Simulation summary

Ge2SnSiO8 (space group Pmmm) was studied in GLLB-SC, where its calculated band gap Eg equals 3.64 eV. Ag4Sb (space group C2/m) was studied in MS-PBEl, where its electronic DOS in a window of about ±0.2 eV centered on the Fermi energy equals 0.281 states/eV per atom. Within HSE, Mg2HgSSe2 (space group Cmc2_1) is found to have a calculated band gap Eg of 2.53 eV. MnCo2Sn (space group Fm-3m) was studied in PBEsol+DMFT, where its largest persistent d-electron local moment in the paramagnet equals 3.516 μB and its max. d-shell μ_inst equals 3.672 μB.